Calculated properties

HSE06 on r2SCAN geometries predicts that an O atom (neighbours Ga at 1.84 Å (which has 4 O), In at 2.17 Å (5 O), In at 2.27 Å (4 O); 3.09 Å from the defect) at an O vacancy (charge +1; the missing O was bonded to 3 In and 1 Ga; nearest metals In at 2.0 Å, In at 2.3 Å, In at 2.5 Å, Ga at 2.7 Å and Zn at 3.5 Å) in amorphous InGaZnO4 of low density (4.75 g/cm³) (remark: not checked against measurements; a learned potential made the glass; this form is never the stable one in HSE06) has a ¹⁷O isotropic hyperfine coupling constant of -91.0 MHz, a principal value of A(¹⁷O) with the smallest magnitude of -80.0 MHz, an intermediate-magnitude principal value of the ¹⁷O hyperfine tensor of -81.0 MHz and a ¹⁷O hyperfine tensor eigenvalue of greatest magnitude of -113 MHz. HSE06 on r2SCAN geometries predicts that an O atom (neighbours Ga at 1.84 Å (which has 4 O), Ga at 1.87 Å (3 O), Zn at 2.03 Å (4 O); 3.14 Å from the defect) at an O vacancy holding one H (charge 0; as H on metal; the missing O was bonded to 2 Ga and 1 Zn; nearest metals Ga at 1.9 Å, Ga at 1.9 Å, Zn at 2.0 Å, Ga at 3.6 Å and Ga at 3.6 Å) in a-Ga-Zn-O (cation ratio Ga:Zn = 1:1) (remark: not checked against measurements; a learned potential made the glass; it may ionize in a larger cell; this form is never the stable one in HSE06) has a ¹⁷O isotropic hyperfine coupling constant of -103 MHz, a principal value of A(¹⁷O) with the smallest magnitude of -89.0 MHz, an intermediate-magnitude principal value of the ¹⁷O hyperfine tensor of -91.0 MHz and a ¹⁷O hyperfine tensor eigenvalue of greatest magnitude of -129 MHz. HSE06 on r2SCAN geometries predicts that an O atom (neighbours Ga at 1.86 Å (which has 4 O), Zn at 1.97 Å (4 O), In at 2.19 Å (5 O), In at 2.35 Å (6 O); 3.06 Å from the defect) at an O vacancy holding one H (charge 0; as H on metal; the missing O was bonded to 2 In, 1 Ga and 1 Zn; nearest metals In at 2.0 Å, In at 2.0 Å, In at 2.6 Å, In at 3.3 Å and Ga at 3.5 Å) in amorphous In-Ga-Zn-O (In:Ga:Zn = 5:1:3) (remark: not checked against measurements; a learned potential made the glass; the structure isn't a minimum in HSE06; it may ionize in a larger cell; this form is never the stable one in HSE06) has a ¹⁷O isotropic hyperfine coupling constant of -44.0 MHz, a principal value of A(¹⁷O) with the smallest magnitude of -35.8 MHz, an intermediate-magnitude principal value of the ¹⁷O hyperfine tensor of -35.8 MHz and a ¹⁷O hyperfine tensor eigenvalue of greatest magnitude of -60.3 MHz. r2SCAN meta-GGA predicts that an O atom (neighbours Ga at 1.85 Å (which has 3 O), Zn at 2.01 Å (4 O), Zn at 2.06 Å (4 O), Zn at 2.08 Å (4 O); 2.84 Å from the defect) at an O vacancy (charge +1; the missing O was bonded to 2 Ga and 1 Zn; nearest metals Ga at 1.6 Å, Ga at 1.9 Å, Zn at 2.2 Å, Zn at 3.0 Å and Zn at 3.4 Å) in a-Ga-Zn-O (cation ratio Ga:Zn = 1:5) (remark: not checked against measurements; a learned potential made the glass; the structure isn't a minimum in HSE06; this form is never the stable one in HSE06) has a ¹⁷O isotropic hyperfine coupling constant of -27.9 MHz, a principal value of A(¹⁷O) with the smallest magnitude of -18.0 MHz, an intermediate-magnitude principal value of the ¹⁷O hyperfine tensor of -18.1 MHz and a ¹⁷O hyperfine tensor eigenvalue of greatest magnitude of -47.7 MHz. LAK on r2SCAN geometries predicts that an O atom (neighbours Zn at 1.92 Å (which has 4 O), Zn at 1.93 Å (4 O), Zn at 1.94 Å (3 O), Zn at 2.11 Å (5 O); 5.51 Å from the defect) at an O vacancy (charge +1; the missing O was bonded to 3 In and 1 Zn; nearest metals In at 2.3 Å, In at 2.4 Å, Zn at 2.5 Å, In at 2.8 Å and Ga at 3.0 Å) in amorphous In-Ga-Zn-O (In:Ga:Zn = 2:1:3) (remark: not checked against measurements; a learned potential made the glass; this form is never the stable one in HSE06) has a ¹⁷O isotropic hyperfine coupling constant of -38.0 MHz, a principal value of A(¹⁷O) with the smallest magnitude of -27.9 MHz, an intermediate-magnitude principal value of the ¹⁷O hyperfine tensor of -28.1 MHz and a ¹⁷O hyperfine tensor eigenvalue of greatest magnitude of -57.9 MHz. r2SCAN meta-GGA predicts that an O atom (neighbours Ga at 1.82 Å (which has 4 O), Ga at 2.04 Å (4 O), Ga at 2.05 Å (4 O); 1.6 Å from the defect) at an O vacancy (charge +1; the missing O was bonded to 3 Ga; nearest metals Ga at 1.5 Å, Ga at 1.9 Å, Ga at 2.1 Å, Ga at 3.2 Å and Ga at 3.5 Å) in amorphous In-Ga oxide (In:Ga = 1:5) (remark: not checked against measurements; a learned potential made the glass; this form is never the stable one in HSE06) has a ¹⁷O isotropic hyperfine coupling constant of -139 MHz, a principal value of A(¹⁷O) with the smallest magnitude of -123 MHz, an intermediate-magnitude principal value of the ¹⁷O hyperfine tensor of -124 MHz and a ¹⁷O hyperfine tensor eigenvalue of greatest magnitude of -170 MHz. HSE06 on r2SCAN geometries predicts that an O atom (neighbours Ga at 1.87 Å (which has 3 O), Zn at 2.02 Å (4 O), Zn at 2.03 Å (4 O), In at 2.16 Å (5 O); 2.84 Å from the defect) at an O vacancy holding one H (charge 0; as H on metal; the missing O was bonded to 1 Ga and 2 Zn; nearest metals Ga at 1.8 Å, Zn at 1.9 Å, Zn at 2.1 Å, Zn at 3.2 Å and Zn at 3.2 Å) in amorphous In-Ga-Zn-O (In:Ga:Zn = 1:1:4) (remark: not checked against measurements; a learned potential made the glass; this form is never the stable one in HSE06) has a ¹⁷O isotropic hyperfine coupling constant of -41.2 MHz, a principal value of A(¹⁷O) with the smallest magnitude of -32.8 MHz, an intermediate-magnitude principal value of the ¹⁷O hyperfine tensor of -33.2 MHz and a ¹⁷O hyperfine tensor eigenvalue of greatest magnitude of -57.7 MHz. r2SCAN meta-GGA predicts that an O atom (neighbours Zn at 1.96 Å (which has 3 O), Zn at 1.99 Å (4 O), Zn at 2.03 Å (4 O), Zn at 2.28 Å (5 O); 6.05 Å from the defect) at an O vacancy holding one H (charge 0; as H on metal; the missing O was bonded to 1 In and 2 Zn; nearest metals Zn at 1.8 Å, In at 2.2 Å, Zn at 2.5 Å, Zn at 2.8 Å and Zn at 3.0 Å) in amorphous In-Ga-Zn oxide (In:Ga:Zn = 1:3:6) (remark: not checked against measurements; a learned potential made the glass; it may ionize in a larger cell; this form is never the stable one in HSE06) has a ¹⁷O isotropic hyperfine coupling constant of -45.6 MHz, a principal value of A(¹⁷O) with the smallest magnitude of -39.3 MHz, an intermediate-magnitude principal value of the ¹⁷O hyperfine tensor of -39.6 MHz and a ¹⁷O hyperfine tensor eigenvalue of greatest magnitude of -57.8 MHz. r2SCAN meta-GGA predicts that an O atom (neighbours Ga at 1.85 Å (which has 4 O), Ga at 1.86 Å (4 O), Zn at 1.99 Å (4 O); 2.59 Å from the defect) at an O vacancy (charge +1; the missing O was bonded to 2 In and 2 Zn; nearest metals Zn at 1.9 Å, Zn at 2.0 Å, In at 2.4 Å, In at 2.5 Å and Ga at 3.3 Å) in amorphous In-Ga-Zn-O (In:Ga:Zn = 2:1:1) (remark: not checked against measurements; a learned potential made the glass; it may ionize in a larger cell; this form is never the stable one in HSE06) has a ¹⁷O isotropic hyperfine coupling constant of -29.0 MHz, a principal value of A(¹⁷O) with the smallest magnitude of -24.4 MHz, an intermediate-magnitude principal value of the ¹⁷O hyperfine tensor of -24.5 MHz and a ¹⁷O hyperfine tensor eigenvalue of greatest magnitude of -38.1 MHz. LAK on r2SCAN geometries predicts that an O atom (neighbours Ga at 1.85 Å (which has 3 O), Zn at 2.01 Å (4 O), In at 2.05 Å (4 O); 2.82 Å from the defect) at an O vacancy holding one H (charge 0; as H on metal; the missing O was bonded to 2 Ga and 1 Zn; nearest metals Ga at 1.7 Å, Zn at 2.0 Å, Ga at 2.8 Å, Ga at 3.3 Å and Ga at 3.3 Å) in amorphous In-Ga-Zn-O (In:Ga:Zn = 1:3:2) (remark: not checked against measurements; a learned potential made the glass; it may ionize in a larger cell; this form is never the stable one in HSE06) has a ¹⁷O isotropic hyperfine coupling constant of -72.0 MHz, a principal value of A(¹⁷O) with the smallest magnitude of -52.0 MHz, an intermediate-magnitude principal value of the ¹⁷O hyperfine tensor of -52.0 MHz and a ¹⁷O hyperfine tensor eigenvalue of greatest magnitude of -112 MHz. LAK on r2SCAN geometries gives an O atom (neighbours Zn at 1.92 Å (which has 3 O), Zn at 1.99 Å (4 O), Zn at 2.02 Å (4 O), In at 2.20 Å (6 O); 2.75 Å from the defect) at an O vacancy (charge +1; the missing O was bonded to 1 In and 3 Zn; nearest metals Zn at 1.6 Å, In at 2.1 Å, Zn at 2.1 Å, Zn at 2.5 Å and Zn at 3.1 Å) in a-In-Zn-O (cation ratio In:Zn = 1:3) (remark: not checked against measurements; a learned potential made the glass; it may ionize in a larger cell; this form is never the stable one in HSE06) a ¹⁷O isotropic hyperfine coupling constant of -40.8 MHz, a principal value of A(¹⁷O) with the smallest magnitude of -33.0 MHz, an intermediate-magnitude principal value of the ¹⁷O hyperfine tensor of -33.2 MHz and a ¹⁷O hyperfine tensor eigenvalue of greatest magnitude of -56.0 MHz. LAK on r2SCAN geometries gives an O atom (neighbours Zn at 1.95 Å (which has 4 O), Zn at 2.00 Å (4 O), In at 2.20 Å (4 O), In at 2.23 Å (6 O); 3.61 Å from the defect) at an O vacancy (charge +1; the missing O was bonded to 2 In and 2 Zn; nearest metals In at 1.8 Å, Zn at 2.0 Å, In at 2.6 Å, Zn at 3.0 Å and Zn at 3.0 Å) in amorphous In-Zn oxide (In:Zn = 1:2) (remark: not checked against measurements; a learned potential made the glass; this form is never the stable one in HSE06) a ¹⁷O isotropic hyperfine coupling constant of -38.3 MHz, a principal value of A(¹⁷O) with the smallest magnitude of -25.3 MHz, an intermediate-magnitude principal value of the ¹⁷O hyperfine tensor of -25.6 MHz and a ¹⁷O hyperfine tensor eigenvalue of greatest magnitude of -63.9 MHz. r2SCAN meta-GGA gives an O atom (neighbours Ga at 1.81 Å (which has 3 O), Zn at 1.98 Å (4 O), In at 2.12 Å (5 O); 2.99 Å from the defect) at an O vacancy (charge +1; the missing O was bonded to 1 In, 2 Ga and 1 Zn; nearest metals Ga at 1.8 Å, In at 1.9 Å, Ga at 2.1 Å, Zn at 2.5 Å and Zn at 3.5 Å) in amorphous In-Ga-Zn-O (In:Ga:Zn = 1:2:1) (remark: not checked against measurements; a learned potential made the glass; this form is never the stable one in HSE06) a ¹⁷O isotropic hyperfine coupling constant of -36.6 MHz, a principal value of A(¹⁷O) with the smallest magnitude of -22.6 MHz, an intermediate-magnitude principal value of the ¹⁷O hyperfine tensor of -23.0 MHz and a ¹⁷O hyperfine tensor eigenvalue of greatest magnitude of -64.3 MHz. HSE06 on r2SCAN geometries gives an O atom (neighbours Ga at 1.83 Å (which has 4 O), Ga at 1.89 Å (3 O), Ga at 1.92 Å (5 O); 3.07 Å from the defect) at an O vacancy (charge +1; the missing O was bonded to 1 In and 3 Ga; nearest metals Ga at 1.8 Å, Ga at 1.8 Å, Ga at 2.3 Å, In at 2.8 Å and Ga at 3.1 Å) in a-In-Ga-O (cation ratio In:Ga = 1:2) (remark: not checked against measurements; a learned potential made the glass; this form is never the stable one in HSE06) a ¹⁷O isotropic hyperfine coupling constant of -46.7 MHz, a principal value of A(¹⁷O) with the smallest magnitude of -37.5 MHz, an intermediate-magnitude principal value of the ¹⁷O hyperfine tensor of -38.0 MHz and a ¹⁷O hyperfine tensor eigenvalue of greatest magnitude of -64.7 MHz. LAK on r2SCAN geometries predicts that an O atom (neighbours Ga at 1.80 Å (which has 4 O), Ga at 1.81 Å (5 O), Ga at 1.89 Å (4 O); 2.72 Å from the defect) at an O vacancy (charge +1; the missing O was bonded to 3 Ga; nearest metals Ga at 1.7 Å, Ga at 1.9 Å, Ga at 2.4 Å, Ga at 3.3 Å and Ga at 3.6 Å) in amorphous Ga2O3 (a-Ga2O3) (remark: not checked against measurements; a learned potential made the glass; this form is never the stable one in HSE06) has a ¹⁷O isotropic hyperfine coupling constant of -64.2 MHz, a principal value of A(¹⁷O) with the smallest magnitude of -56.3 MHz, an intermediate-magnitude principal value of the ¹⁷O hyperfine tensor of -56.6 MHz and a ¹⁷O hyperfine tensor eigenvalue of greatest magnitude of -79.8 MHz. r2SCAN meta-GGA gives an O atom (neighbours Zn at 1.90 Å (which has 3 O), Zn at 2.04 Å (4 O), Zn at 2.07 Å (4 O), In at 2.25 Å (5 O); 2.16 Å from the defect) at an O vacancy (charge +1; the missing O was bonded to 4 Zn; nearest metals Zn at 1.9 Å, Zn at 1.9 Å, Zn at 2.0 Å, Zn at 2.1 Å and Zn at 3.5 Å) in a-In-Zn-O (cation ratio In:Zn = 1:5) (remark: not checked against measurements; a learned potential made the glass; it may ionize in a larger cell; this form is never the stable one in HSE06) a ¹⁷O isotropic hyperfine coupling constant of -43.2 MHz, a principal value of A(¹⁷O) with the smallest magnitude of -36.2 MHz, an intermediate-magnitude principal value of the ¹⁷O hyperfine tensor of -36.5 MHz and a ¹⁷O hyperfine tensor eigenvalue of greatest magnitude of -56.8 MHz. HSE06 on r2SCAN geometries predicts that an O atom (neighbours Zn at 1.98 Å (which has 4 O), Zn at 2.01 Å (5 O), In at 2.13 Å (5 O), In at 2.24 Å (5 O); 2.95 Å from the defect) at an O vacancy (charge +1; the missing O was bonded to 4 In; nearest metals In at 2.2 Å, In at 2.3 Å, In at 2.4 Å, In at 2.5 Å and In at 3.2 Å) in amorphous In-Ga-Zn oxide (In:Ga:Zn = 4:2:3) (remark: not checked against measurements; a learned potential made the glass; it may ionize in a larger cell; this form is never the stable one in HSE06) has a ¹⁷O isotropic hyperfine coupling constant of -55.5 MHz, a principal value of A(¹⁷O) with the smallest magnitude of -47.6 MHz, an intermediate-magnitude principal value of the ¹⁷O hyperfine tensor of -48.5 MHz and a ¹⁷O hyperfine tensor eigenvalue of greatest magnitude of -70.3 MHz. LAK on r2SCAN geometries predicts that an O atom (neighbours In at 2.09 Å (which has 5 O), In at 2.16 Å (4 O), In at 2.19 Å (5 O), In at 2.24 Å (6 O); 3.03 Å from the defect) at an O vacancy (charge +1; the missing O was bonded to 1 In and 2 Zn; nearest metals Zn at 1.8 Å, In at 2.1 Å, Zn at 2.5 Å, In at 3.5 Å and In at 3.5 Å) in a-In-Zn-O (cation ratio In:Zn = 2:1) (remark: not checked against measurements; a learned potential made the glass; this form is never the stable one in HSE06) has a ¹⁷O isotropic hyperfine coupling constant of -45.9 MHz, a principal value of A(¹⁷O) with the smallest magnitude of -30.6 MHz, an intermediate-magnitude principal value of the ¹⁷O hyperfine tensor of -30.7 MHz and a ¹⁷O hyperfine tensor eigenvalue of greatest magnitude of -76.6 MHz. HSE06 on r2SCAN geometries gives an O atom (neighbours Ga at 1.82 Å (which has 3 O), Zn at 1.95 Å (5 O), Zn at 1.96 Å (4 O); 3.78 Å from the defect) at interstitial H (charge 0; as a hydroxyl; nearest metals Ga at 2.4 Å, Zn at 2.5 Å, Ga at 2.6 Å, Zn at 2.7 Å and Zn at 2.8 Å) in a-Ga-Zn-O (cation ratio Ga:Zn = 1:2) (remark: not checked against measurements; a learned potential made the glass; this form is never the stable one in HSE06) a ¹⁷O isotropic hyperfine coupling constant of -73.0 MHz, a principal value of A(¹⁷O) with the smallest magnitude of -59.0 MHz, an intermediate-magnitude principal value of the ¹⁷O hyperfine tensor of -59.0 MHz and a ¹⁷O hyperfine tensor eigenvalue of greatest magnitude of -101 MHz. LAK on r2SCAN geometries predicts that an O atom (neighbours In at 2.22 Å (which has 4 O), In at 2.23 Å (5 O), In at 2.28 Å (5 O), In at 2.48 Å (6 O); 2.76 Å from the defect) at an O vacancy holding one H (charge 0; as H on metal; the missing O was bonded to 4 In; nearest metals In at 1.9 Å, In at 2.3 Å, Zn at 2.6 Å, In at 2.8 Å and In at 2.9 Å) in amorphous In-Ga-Zn oxide (In:Ga:Zn = 10:1:1) (remark: not checked against measurements; a learned potential made the glass; it may ionize in a larger cell; this form is never the stable one in HSE06) has a ¹⁷O isotropic hyperfine coupling constant of -54.9 MHz, a principal value of A(¹⁷O) with the smallest magnitude of -40.5 MHz, an intermediate-magnitude principal value of the ¹⁷O hyperfine tensor of -40.5 MHz and a ¹⁷O hyperfine tensor eigenvalue of greatest magnitude of -83.7 MHz. r2SCAN meta-GGA gives an O atom (neighbours Ga at 1.84 Å (which has 5 O), Ga at 1.85 Å (3 O), Zn at 2.04 Å (5 O); 3.24 Å from the defect) at an O vacancy (charge +1; the missing O was bonded to 3 Ga; nearest metals Ga at 1.6 Å, Ga at 2.7 Å, Ga at 2.8 Å, Ga at 3.1 Å and Ga at 3.4 Å) in a-Ga-Zn-O (cation ratio Ga:Zn = 5:1) (remark: not checked against measurements; a learned potential made the glass; this form is never the stable one in HSE06) a ¹⁷O isotropic hyperfine coupling constant of -64.2 MHz, a principal value of A(¹⁷O) with the smallest magnitude of -50.9 MHz, an intermediate-magnitude principal value of the ¹⁷O hyperfine tensor of -51.4 MHz and a ¹⁷O hyperfine tensor eigenvalue of greatest magnitude of -90.3 MHz. HSE06 on r2SCAN geometries predicts that an O atom (neighbours Zn at 2.06 Å (which has 5 O), In at 2.11 Å (4 O), In at 2.14 Å (5 O), Ga at 2.20 Å (5 O); 2.65 Å from the defect) at an O vacancy (charge +1; the missing O was bonded to 1 In, 1 Ga and 2 Zn; nearest metals Zn at 1.8 Å, In at 2.0 Å, Zn at 2.3 Å, Ga at 2.5 Å and Zn at 3.2 Å) in amorphous In-Ga-Zn-O (In:Ga:Zn = 1:1:2) (remark: not checked against measurements; a learned potential made the glass; it may ionize in a larger cell; this form is never the stable one in HSE06) has a ¹⁷O isotropic hyperfine coupling constant of -88.0 MHz, a principal value of A(¹⁷O) with the smallest magnitude of -74.0 MHz, an intermediate-magnitude principal value of the ¹⁷O hyperfine tensor of -74.0 MHz and a ¹⁷O hyperfine tensor eigenvalue of greatest magnitude of -117 MHz. HSE06 on r2SCAN geometries gives an O atom (neighbours Ga at 1.91 Å (which has 3 O), Zn at 1.95 Å (4 O), In at 2.37 Å (5 O), In at 2.38 Å (5 O); 2.19 Å from the defect) at an O vacancy (charge +1; the missing O was bonded to 2 In and 2 Ga; nearest metals Ga at 1.8 Å, Ga at 2.1 Å, In at 2.2 Å, In at 2.5 Å and Zn at 3.3 Å) in amorphous In-Ga-Zn oxide (In:Ga:Zn = 2:3:1) (remark: not checked against measurements; a learned potential made the glass; this form is never the stable one in HSE06) a ¹⁷O isotropic hyperfine coupling constant of -106 MHz, a principal value of A(¹⁷O) with the smallest magnitude of -92.0 MHz, an intermediate-magnitude principal value of the ¹⁷O hyperfine tensor of -92.0 MHz and a ¹⁷O hyperfine tensor eigenvalue of greatest magnitude of -134 MHz. r2SCAN meta-GGA predicts that an O atom (neighbours Zn at 1.90 Å (which has 3 O), In at 2.07 Å (5 O), In at 2.07 Å (4 O); 3.07 Å from the defect) at an O vacancy (charge +1; the missing O was bonded to 1 In and 3 Zn; nearest metals Zn at 1.6 Å, Zn at 1.9 Å, In at 2.5 Å, Zn at 3.2 Å and Zn at 3.5 Å) in amorphous In-Ga-Zn oxide (In:Ga:Zn = 2:1:2) (remark: not checked against measurements; a learned potential made the glass; this form is never the stable one in HSE06) has a ¹⁷O isotropic hyperfine coupling constant of -25.6 MHz, a principal value of A(¹⁷O) with the smallest magnitude of -19.1 MHz, an intermediate-magnitude principal value of the ¹⁷O hyperfine tensor of -19.5 MHz and a ¹⁷O hyperfine tensor eigenvalue of greatest magnitude of -38.2 MHz.